Relaxed structures from a DFT study of an O vacancy holding one H in amorphous In-Ga-Sn-Zn oxide (In:Ga:Sn:Zn = 2:1:1:2)

They can include metastable forms and reference structures, such as a clean host or a free molecule. Learned potentials proposed many of the starting structures, and made any amorphous part.

A periodic cell (Ga10HIn20O84Sn10Zn20, charge +1), relaxed in r2SCAN:
145
Lattice="12.2113 0 0 0 12.2113 0 0 0 12.2113" pbc="T T T"
O 0.609 10.909 0.042
Zn 10.118 2.409 0.113
O 1.941 8.124 0.13
O 4.775 8.248 0.156
Sn 6.15 9.704 0.244
Zn 8.197 0.248 0.543
O 4.957 2.174 0.537
O 1.477 5.483 0.65
In 5.858 6.43 0.574
Sn 1.385 0.494 0.699
Zn 6.817 3.097 0.826
H 0.363 2.978 0.929
O 5.162 11.328 1.049
O 7.815 10.694 1.059
In 10.873 10.758 1.067
O 11.744 3.319 1.318
O 8.401 2.048 1.374
Ga 2.597 6.893 1.402
Zn 1.668 9.691 1.387
In 8.988 5.466 1.544
O 9.077 7.623 1.553
O 11.982 8.964 1.659
O 6.843 4.853 1.794
O 1.9 2.09 1.948
O 6.567 8.469 1.882
O 4.269 6.317 1.996
Ga 0.252 5.098 2.064
O 2.308 11.432 2.156
O 12.089 0.191 2.338
In 3.886 2.299 2.412
O 10.899 5.895 2.506
O 2.849 8.598 2.65
Zn 4.15 11.272 2.715
O 1.499 6.296 2.908
In 10.622 8.08 2.978
In 7.45 10.182 3.012
O 9.851 10.269 3
In 4.917 8.004 3.127
In 12.202 2.175 3.242
Sn 8.483 2.158 3.427
O 9.072 4.088 3.406
O 4.511 0.76 3.646
O 6.516 2.606 3.614
O 4.028 3.962 3.627
O 8.008 0.107 3.659
O 5.272 10.009 3.661
O 0.321 4.181 3.828
In 6.002 4.726 3.823
Ga 1.737 7.876 3.908
O 10.287 1.504 4.043
In 1.213 11.772 4.075
O 6.246 6.777 4.31
In 2.349 4.881 4.395
O 9.506 7.02 4.434
O 0.124 8.496 4.402
Sn 9.875 11.707 4.417
In 10.479 5.095 4.662
O 1.266 1.598 4.816
O 7.717 9.338 4.868
Sn 5.886 1.231 5.043
O 2.885 6.887 4.96
Ga 7.848 7.531 4.961
O 2.672 10.767 5.082
O 11.656 11.392 5.244
Zn 4.625 10.348 5.421
O 7.803 1.797 5.848
O 6.136 4.388 5.959
O 5.94 11.667 6.022
O 11.577 6.07 6.202
O 9.071 11.352 6.238
O 2.4 3.992 6.35
In 12.192 8.135 6.417
O 9.437 4.459 6.542
O 4.777 1.933 6.57
Zn 7.419 10.23 6.552
Zn 3.325 7.464 6.718
Sn 1.441 2.182 6.768
Zn 7.69 3.581 6.75
O 7.851 7.136 6.763
Zn 6.307 6.079 6.943
O 3.847 9.282 6.884
Ga 2.432 10.684 6.93
Zn 4.402 3.839 7.023
O 1.415 0.194 7.139
Ga 8.546 0.651 7.163
Zn 0.808 5.135 7.152
O 12.12 3.383 7.27
O 4.425 6.078 7.362
O 0.831 9.825 7.365
In 11.655 11.489 7.398
In 9.665 6.41 7.548
O 1.478 7.013 7.56
O 10.535 8.306 7.57
Zn 5.295 0.473 7.79
O 10.232 1.045 7.864
O 3.762 11.495 8.167
In 10.279 3.17 8.258
O 6.763 9.731 8.266
O 7.218 0.348 8.423
O 8.116 3.128 8.679
Zn 4.699 9.718 8.684
O 1.951 2.27 8.779
O 10.274 10.759 8.93
O 4.54 4.059 8.988
O 6.728 6.028 9.023
Ga 1.566 7.843 9.194
O 9.941 5.103 9.269
Zn 7.108 8.041 9.26
Ga 10.482 8.967 9.338
In 2.541 0.385 9.388
Sn 4.649 6.048 9.389
O 4.954 7.989 9.587
O 0.441 11.982 9.594
O 9.129 7.737 9.678
O 2.493 9.389 9.667
Zn 7.139 1.812 9.781
Zn 7.098 10.961 9.773
O 4.816 1.438 9.941
O 2.584 6.442 10.021
O 0.007 8.469 9.993
In 10.639 0.185 10.148
In 7.939 4.801 10.21
O 10.813 2.289 10.29
O 0.282 4.551 10.428
Zn 0.906 10.281 10.436
In 0.767 2.446 10.582
O 5.271 10.651 10.669
Sn 4.6 3.298 10.842
Ga 10.844 5.168 10.915
Zn 3.532 8.556 11.038
O 6.689 3.327 11.08
Ga 1.911 5.131 11.128
O 7.458 9.12 11.053
O 7.079 0.379 11.171
O 2.65 3.448 11.254
O 4.742 5.327 11.344
O 2.948 0.185 11.49
Sn 4.995 0.24 11.611
O 10.348 9.498 11.588
O 7.748 6.301 11.802
O 10.777 6.721 11.816
Sn 9.026 7.97 11.765
O 9.534 4.255 11.962
Zn 12.119 8.082 12.061
O 10.139 0.327 12.19

A periodic cell (Ga10HIn20O84Sn10Zn20, charge +1), relaxed in HSE06:
145
Lattice="12.2113 0 0 0 12.2113 0 0 0 12.2113" pbc="T T T"
Zn 10.14 2.413 0.094
O 0.628 10.906 0.074
O 1.959 8.129 0.161
O 4.815 8.263 0.174
Sn 6.167 9.731 0.247
Zn 8.216 0.255 0.504
O 4.962 2.198 0.536
In 5.876 6.429 0.548
O 1.47 5.487 0.632
Sn 1.392 0.494 0.708
Zn 6.825 3.118 0.808
H 0.384 2.953 0.947
O 5.151 11.336 1.035
O 7.79 10.735 1.08
In 10.897 10.765 1.083
O 11.769 3.306 1.321
O 8.405 2.054 1.355
Ga 2.603 6.871 1.403
Zn 1.678 9.682 1.434
In 9.008 5.463 1.539
O 9.088 7.599 1.537
O 11.985 8.967 1.691
O 6.859 4.869 1.794
O 6.603 8.513 1.881
O 1.916 2.074 1.965
O 4.293 6.333 1.968
Ga 0.257 5.084 2.052
O 2.306 11.434 2.18
O 12.105 0.206 2.338
In 3.893 2.312 2.4
O 10.919 5.901 2.495
O 2.844 8.554 2.708
Zn 4.161 11.31 2.712
O 1.532 6.237 2.89
In 10.608 8.078 2.971
In 7.437 10.21 3.02
O 9.846 10.297 2.996
In 4.941 8.033 3.058
In 12.196 2.172 3.245
Sn 8.497 2.168 3.386
O 9.127 4.073 3.366
O 4.572 0.797 3.619
O 6.562 2.641 3.645
O 4.02 3.975 3.606
O 7.992 0.131 3.676
O 5.26 10.014 3.651
O 0.309 4.168 3.826
In 5.983 4.741 3.818
Ga 1.698 7.799 3.908
O 10.275 1.492 4.011
In 1.205 11.798 4.083
O 6.224 6.789 4.277
In 2.322 4.818 4.412
O 9.48 7 4.391
O 0.099 8.442 4.41
Sn 9.86 11.717 4.415
In 10.479 5.1 4.642
O 1.227 1.608 4.838
Ga 7.832 7.525 4.935
O 7.713 9.332 4.852
Sn 5.934 1.229 5.028
O 2.71 6.796 5.056
O 2.674 10.853 5.106
O 11.639 11.403 5.225
Zn 4.595 10.362 5.405
O 7.81 1.782 5.87
O 6.133 4.409 5.952
O 5.942 11.662 5.995
O 11.566 6.055 6.188
O 9.069 11.353 6.231
O 2.387 3.944 6.364
In 12.2 8.111 6.424
O 4.831 1.93 6.546
O 9.443 4.444 6.523
Zn 7.412 10.225 6.54
Zn 7.691 3.574 6.726
O 7.865 7.109 6.729
Zn 3.288 7.458 6.731
Sn 1.396 2.173 6.794
O 3.808 9.285 6.87
Ga 2.408 10.7 6.936
Zn 4.41 3.818 7.026
Zn 6.3 6.087 6.95
O 1.363 0.201 7.144
Ga 8.547 0.642 7.173
Zn 0.798 5.131 7.159
O 12.104 3.382 7.302
O 0.81 9.828 7.334
O 4.423 6.104 7.38
In 11.638 11.478 7.372
In 9.67 6.38 7.506
O 1.439 7.008 7.609
O 10.546 8.26 7.574
Zn 5.29 0.443 7.742
O 10.23 1.034 7.864
O 3.736 11.505 8.168
In 10.264 3.157 8.268
O 6.738 9.721 8.256
O 7.209 0.339 8.419
O 8.118 3.134 8.675
Zn 4.67 9.693 8.67
O 1.928 2.247 8.794
O 10.325 10.751 8.936
O 4.54 4.071 8.99
O 6.724 6.04 9.021
Ga 1.562 7.836 9.23
O 9.927 5.109 9.259
Zn 7.107 8.056 9.29
Ga 10.501 8.951 9.318
In 2.556 0.394 9.418
Sn 4.651 6.051 9.389
O 4.949 7.984 9.61
O 0.483 11.98 9.629
O 9.132 7.77 9.697
O 2.501 9.372 9.683
Zn 7.117 1.819 9.765
Zn 7.067 10.966 9.759
O 4.81 1.456 9.961
O 2.589 6.438 10.037
O 0.01 8.484 10.012
In 10.693 0.173 10.153
In 7.933 4.813 10.193
O 10.82 2.273 10.279
O 0.273 4.536 10.436
Zn 0.925 10.28 10.462
In 0.77 2.438 10.606
O 5.277 10.667 10.681
Sn 4.603 3.311 10.839
Ga 10.839 5.177 10.902
O 6.686 3.348 11.063
Ga 1.9 5.122 11.119
Zn 3.545 8.542 11.064
O 7.471 9.136 11.074
O 7.063 0.402 11.168
O 2.663 3.457 11.243
O 4.761 5.332 11.331
O 2.962 0.196 11.506
Sn 5.001 0.254 11.613
O 10.354 9.502 11.644
O 7.753 6.311 11.78
O 10.782 6.731 11.792
Sn 9.037 7.978 11.764
O 9.548 4.265 11.964
Zn 12.111 8.101 12.086
O 10.158 0.317 12.177

A periodic cell (Ga10HIn20O84Sn10Zn20, charge +1), relaxed in r2SCAN:
145
Lattice="12.2113 0 0 0 12.2113 0 0 0 12.2113" pbc="T T T"
O 10.17 0.317 0.007
O 0.594 10.881 0.047
O 1.935 8.101 0.132
O 4.787 8.254 0.157
Sn 6.17 9.706 0.234
Zn 10.273 2.451 0.272
Zn 8.221 0.263 0.526
O 5.047 2.16 0.509
O 1.456 5.443 0.629
In 5.845 6.419 0.554
Sn 1.36 0.48 0.666
Zn 6.911 3.121 0.751
H 2.228 2.877 1.043
O 7.838 10.702 1.05
In 10.831 10.713 1.023
O 5.187 11.334 1.054
O 8.414 2.041 1.4
O 11.694 3.27 1.422
Ga 2.551 6.844 1.398
Zn 1.65 9.681 1.401
O 9.068 7.61 1.533
In 8.994 5.448 1.555
O 11.952 8.95 1.635
O 2.239 2.229 1.779
O 6.843 4.848 1.779
O 6.568 8.485 1.884
Ga 0.177 4.972 2.014
O 4.248 6.311 1.967
O 2.31 11.462 2.132
O 12.179 0.285 2.339
In 4.238 2.297 2.484
O 10.877 5.878 2.519
O 2.806 8.577 2.658
Zn 4.131 11.242 2.697
O 1.456 6.234 2.876
In 10.612 8.059 2.966
In 7.418 10.195 3.002
O 9.85 10.293 2.978
In 4.89 7.999 3.091
In 12.067 2.226 3.229
Sn 8.436 2.153 3.445
O 8.968 4.099 3.489
O 6.439 2.572 3.594
O 4.072 3.99 3.645
O 7.921 0.097 3.713
O 4.518 0.686 3.708
O 5.25 9.99 3.662
In 6.054 4.75 3.842
O 0.275 4.196 3.898
Ga 1.69 7.806 3.888
O 10.222 1.462 4.047
In 1.208 11.825 4.083
O 6.24 6.806 4.303
In 2.328 4.83 4.364
O 9.49 7.026 4.428
O 0.1 8.473 4.391
Sn 9.834 11.678 4.436
In 10.471 5.107 4.68
O 1.238 1.655 4.755
O 7.746 9.369 4.86
O 2.839 6.838 4.952
Ga 7.842 7.558 4.958
Sn 5.923 1.158 5.079
O 2.663 10.8 5.079
O 11.638 11.399 5.235
Zn 4.604 10.334 5.418
O 7.81 1.804 5.838
O 6.158 4.397 5.961
O 5.93 11.618 6.072
O 11.548 6.108 6.231
O 2.412 3.981 6.346
O 9.064 11.355 6.268
In 12.179 8.165 6.418
O 4.817 1.923 6.579
O 9.439 4.485 6.561
Zn 7.416 10.218 6.566
Zn 3.314 7.455 6.685
Sn 1.419 2.201 6.751
Zn 7.709 3.594 6.751
O 7.847 7.165 6.762
Zn 6.311 6.095 6.935
O 3.821 9.276 6.881
Ga 2.421 10.7 6.922
Zn 4.411 3.832 6.998
O 1.392 0.223 7.103
Zn 0.806 5.16 7.125
Ga 8.558 0.67 7.177
O 12.11 3.413 7.226
O 4.426 6.079 7.344
O 0.823 9.851 7.367
In 11.637 11.501 7.398
O 1.476 7.03 7.547
In 9.666 6.447 7.566
O 10.526 8.357 7.576
Zn 5.281 0.474 7.827
O 10.246 1.065 7.859
O 3.734 11.496 8.17
In 10.304 3.187 8.265
O 6.746 9.72 8.274
O 7.223 0.35 8.42
O 8.143 3.115 8.666
Zn 4.676 9.707 8.684
O 1.89 2.277 8.803
O 10.255 10.785 8.946
O 4.491 4.051 8.978
O 6.718 6.013 9.005
Ga 1.566 7.836 9.189
O 9.954 5.104 9.276
Zn 7.094 8.031 9.257
In 2.523 0.405 9.388
Sn 4.637 6.038 9.369
Ga 10.471 8.988 9.362
O 4.946 7.976 9.591
O 0.44 11.97 9.594
O 9.123 7.719 9.652
O 2.5 9.372 9.675
Zn 7.177 1.807 9.779
Zn 7.112 10.955 9.764
O 4.814 1.431 9.929
O 2.576 6.419 10.004
O 0.009 8.463 9.988
In 10.642 0.203 10.164
In 7.957 4.806 10.185
O 10.829 2.293 10.313
O 0.285 4.527 10.421
Zn 0.912 10.273 10.431
In 0.748 2.437 10.659
O 5.288 10.646 10.666
Sn 4.609 3.289 10.827
Ga 10.846 5.132 10.931
O 6.697 3.337 11.031
O 7.466 9.105 11.044
Ga 1.909 5.112 11.114
Zn 3.527 8.539 11.052
O 7.097 0.375 11.159
O 2.661 3.422 11.333
O 4.732 5.313 11.327
O 2.961 0.156 11.475
O 10.328 9.471 11.534
Sn 5.004 0.231 11.601
Sn 9.021 7.933 11.745
O 7.728 6.29 11.778
O 10.778 6.702 11.806
O 9.517 4.241 11.968
Zn 12.132 8.047 12.046

A periodic cell (Ga10HIn20O84Sn10Zn20, charge +1), relaxed in HSE06:
145
Lattice="12.2113 0 0 0 12.2113 0 0 0 12.2113" pbc="T T T"
O 10.189 0.292 0.005
O 0.573 10.892 0.094
O 1.973 8.129 0.161
O 4.841 8.271 0.181
Sn 6.211 9.728 0.237
Zn 10.297 2.451 0.281
Zn 8.237 0.274 0.496
O 5.072 2.18 0.509
In 5.866 6.41 0.522
O 1.402 5.513 0.579
Sn 1.36 0.48 0.697
Zn 6.933 3.144 0.734
H 2.318 2.829 0.961
In 10.795 10.661 0.985
O 7.859 10.725 1.058
O 5.225 11.352 1.055
O 8.421 2.043 1.395
O 11.72 3.269 1.445
Ga 2.566 6.829 1.394
O 9.079 7.571 1.492
Zn 1.634 9.669 1.453
In 9.021 5.431 1.577
O 11.929 8.922 1.621
O 2.302 2.22 1.726
O 6.863 4.865 1.785
O 4.279 6.322 1.933
O 6.614 8.538 1.892
Ga 0.186 4.966 2.005
O 2.308 11.441 2.149
O 0.031 0.356 2.378
In 4.263 2.313 2.47
O 10.903 5.889 2.511
O 2.788 8.506 2.713
Zn 4.142 11.275 2.68
O 1.512 6.134 2.858
In 4.915 8.03 3.012
In 10.592 8.046 2.951
In 7.401 10.234 3.007
O 9.865 10.309 2.963
In 12.036 2.25 3.271
Sn 8.439 2.159 3.426
O 9.033 4.075 3.462
O 6.465 2.602 3.608
O 4.059 3.994 3.631
O 5.23 9.993 3.648
O 7.919 0.107 3.711
O 4.565 0.715 3.684
In 6.017 4.775 3.834
O 0.238 4.201 3.938
Ga 1.647 7.697 3.892
O 10.203 1.448 4.029
In 1.212 11.883 4.102
O 6.209 6.823 4.272
In 2.297 4.745 4.399
O 9.445 7 4.367
O 0.069 8.397 4.387
Sn 9.832 11.679 4.422
In 10.467 5.122 4.688
O 1.217 1.697 4.798
O 7.742 9.369 4.84
Ga 7.821 7.558 4.931
Sn 5.949 1.169 5.065
O 2.656 6.727 5.058
O 2.667 10.901 5.106
O 11.629 11.412 5.215
Zn 4.571 10.354 5.399
O 7.816 1.8 5.831
O 6.153 4.419 5.947
O 5.929 11.623 6.039
O 11.521 6.113 6.246
O 9.063 11.362 6.248
O 2.407 3.938 6.382
In 12.179 8.155 6.425
O 4.863 1.926 6.564
O 9.439 4.49 6.56
Zn 7.41 10.222 6.55
Zn 7.711 3.597 6.721
O 7.855 7.151 6.727
Zn 3.274 7.45 6.696
Sn 1.383 2.203 6.802
Zn 6.302 6.106 6.936
O 3.779 9.282 6.858
Ga 2.395 10.725 6.929
Zn 4.416 3.82 7.008
O 1.336 0.236 7.115
Zn 0.791 5.175 7.142
Ga 8.559 0.671 7.169
O 12.103 3.425 7.28
O 0.803 9.862 7.334
O 4.421 6.103 7.359
In 11.617 11.496 7.371
In 9.661 6.452 7.565
O 1.44 7.042 7.595
O 10.543 8.344 7.595
Zn 5.277 0.444 7.78
O 10.244 1.071 7.838
O 3.711 11.508 8.173
In 10.287 3.179 8.273
O 6.717 9.719 8.258
O 7.216 0.347 8.402
O 8.134 3.117 8.651
Zn 4.646 9.68 8.655
O 1.88 2.251 8.84
O 10.302 10.795 8.948
O 4.487 4.059 8.987
O 6.702 6.024 8.992
Ga 1.571 7.841 9.226
O 9.93 5.093 9.281
Zn 7.082 8.045 9.274
In 2.547 0.406 9.437
Sn 4.629 6.042 9.367
Ga 10.486 8.991 9.374
O 9.119 7.728 9.634
O 4.935 7.972 9.607
O 0.485 11.969 9.643
O 2.513 9.37 9.696
Zn 7.079 10.963 9.743
Zn 7.16 1.809 9.761
O 4.802 1.443 9.959
O 2.576 6.41 10.013
O 0.023 8.482 10.018
In 10.698 0.191 10.178
In 7.936 4.811 10.15
O 10.825 2.272 10.314
O 0.272 4.491 10.429
Zn 0.932 10.273 10.479
In 0.745 2.415 10.693
O 5.301 10.657 10.692
Sn 4.615 3.3 10.83
Ga 10.835 5.111 10.929
O 6.699 3.35 11.014
Ga 1.892 5.099 11.1
Zn 3.56 8.553 11.081
O 7.476 9.095 11.053
O 7.09 0.391 11.15
O 4.754 5.316 11.312
O 2.678 3.438 11.354
O 2.979 0.151 11.51
O 10.296 9.461 11.507
Sn 5.017 0.242 11.613
O 7.721 6.281 11.733
Sn 9.027 7.901 11.717
O 10.782 6.702 11.754
O 9.532 4.243 12
Zn 12.165 7.999 12.058
